monoclinic (P21/c) ZrO2 with Er on 12.5% of the cation sites and compensating vacancies on 3.12% of the O sites, stress-free, one quasi-random Zr28Er4O62 cell by PBEsol (remark: not checked against measurements; 4f levels left out) -> computed energy gap (counting any defect levels) 3.49 eV
perovskite SrTiO3 with 3 Ba for Sr in 4 formula units, lowest arrangement found, (110) film at 0% biaxial strain, space group Pm, pseudocubic axes a ≤ b, single domain at 0 K and fixed strain by PBEsol (remark: the same calculation in r2SCAN+rVV10 missed its lab check; for one orientation of the dopants; the cell is polar, so this may be a frozen ferroelectric's response; omits the quantum motion that keeps real SrTiO3 non-polar) -> relative permittivity normal to the film between −1 and +1 MV/cm 63.1, out-of-plane ΔP at 1 MV/cm (stiffer polarity) 4.47 μC/cm2, out-of-plane Wst at 1 MV/cm (stiffer field polarity) 2.14 J/cm³
amorphous HfO2 with 6.7 OH per nm², reaction [CH3O3S]* + HfCp(NMe2)3 → NMe2* + [CH3O3S]Hf(C5H5)(NMe2)2* (HfCp(NMe2)3 = (cyclopentadienyl)tris(dimethylamido)hafnium) at a full inhibitor layer of methanesulfonic acid (bound by MeSO3H + OH* → CH3SO3* + H2O; 4.2 per nm²), 1.19 nm² cell, gas at 10 Pa by transition-state theory on optB88-vdW//r²SCAN+rVV10 (remark: not checked against measurements; from a constrained structure, not a true saddle; in the adsorbed product the ligand only bridges to the surface; one patch of a glass that a learned potential made; other bonds change too; the product can fall back, so it assumes a further step that takes 1 s; with estimated vibrations) -> log10(r_net / s⁻¹) per site at 150 °C, competing reactions neglected -18.9, log10(r_net / s⁻¹) per site at 250 °C, competing reactions neglected -16.7, log10(r_net / s⁻¹) per site at 350 °C, competing reactions neglected -16.6
reduced-density amorphous InGaZnO4 (ρ = 5.24 g cm⁻³), O atom (bonded to 1 In and 2 Ga; to 2 In, 1 Ga and 1 Zn without the defect; 2.85 Å from the defect) at an O vacancy holding two H (charge +2; as one H on metal and a hydroxyl; the missing O was bonded to 2 In and 2 Zn; nearest metals Zn at 1.9 Å, Zn at 2.0 Å, In at 2.3 Å, In at 2.7 Å and Ga at 3.5 Å) by LAK on r²SCAN geometries (remark: such values missed their lab check; a learned potential made the glass) -> NQCC C_Q for ¹⁷O 5.46 MHz
aqueous cleavage of the Si-N bond of Si(NHSiH3)2F-NHSiH3 (a cluster model of silicon nitride) by HO2⁻ (keeping its O-O bond), microsolvated by 3 extra waters, 1 mol/L etchant, associative route by ωB97M-V/C-PCM//B3LYP-D4 (remark: this method missed its lab check) -> relative Gibbs energy of the pre-reactive complex (25 °C, separated reactants as zero) 21.5 kJ/mol, ΔG_TS1 relative to the sum of the isolated reactants (Si–O bond making, T = 25 °C) 34.5 kJ/mol, relative free energy ΔG of the adduct IM1 at 25 °C (separated reactants taken as zero) -20.4 kJ/mol, ΔG of the second intermediate vs. separated reactants (adduct, 25 °C) 25.2 kJ/mol, ΔG‡ for Si-N bond cleavage via TS3 measured from the separated reactants at 25 °C 24.6 kJ/mol, product-complex free energy at 25 °C, referenced to the free reactants -39.9 kJ/mol
Y-substituted wurtzite Al0.75Sc0.25N (16.7% cation-site substitution), (0001) film, biaxial strain ε = +2%, one quasi-random cation arrangement in an Al28Sc12Y8N48 cell by PBEsol (remark: not checked against measurements) -> longitudinal sound velocity v33^D 7.63 km/s
interstitial O in amorphous In-Ga-Zn-O with an In:Ga:Zn atomic ratio of 1:3:6, at a site where it rests at charge 0 as a peroxide ion, with O bonded to Ga at 1.94 Å, Ga at 1.97 Å, Zn at 2.35 Å, and O bonded to Zn at 2.06 Å, Zn at 2.32 Å, Zn at 2.49 Å by HSE06 (remark: a learned potential made the glass; not checked against measurements, and a related check on crystals missed; one site in one model) -> (0/2−) thermodynamic transition level above the valence band edge 0.94 eV
reaction Co(acac)* → Co(CH3C(O)CHC(CH2)O)* + H* on Co(0001), acac: acetylacetonate by optB88-vdW//rev-vdW-DF2 (remark: this method puts whole depositions too far uphill) -> reaction energy at infinite separation of the adsorbed species -0.26 eV
amorphous phase of In-Ga-Zn-O with 4:2:3 cation stoichiometry, Ga atom (bonded to 4 O; 2.48 Å from the defect) at interstitial H (charge -1; as a hydroxyl; nearest metals Zn at 2.4 Å, Zn at 2.4 Å, Ga at 2.5 Å, Zn at 2.6 Å and Ga at 2.8 Å) by LAK on r²SCAN geometries (remark: such values missed their lab check; a learned potential made the glass; it may ionize in a larger cell; metals trap two of the electrons, and in HSE06 such forms are almost never as stable as charge +1) -> ⁷¹Ga C_Q -14.8 MHz
the reaction Sc(C2H4)Cl2* → ScCl2* + C2H4* on Al/Sc-terminated Al3Sc(111) by r²SCAN+rVV10//rev-vdW-DF2 (remark: the same calculation in rev-vdW-DF2 missed its lab check) -> activation energy from the adsorbed reactant 0.46 eV
H loss from cyclo[C(CHCH2)CHCHCHCH]* to the surface, giving cyclo[C(CHCH)CHCHCHCH]* + H*, on Al/Co-terminated CoAl(110) by rev-vdW-DF2 (remark: this method missed its lab check) -> activation energy from the adsorbed reactant 0.35 eV
gaseous RhClBr, name: bromochlororhodium by CCSD(T)//ωB97X-D3(BJ) (remark: not checked against measurements; a ground state's spin is unsure) -> AIE 9.78 eV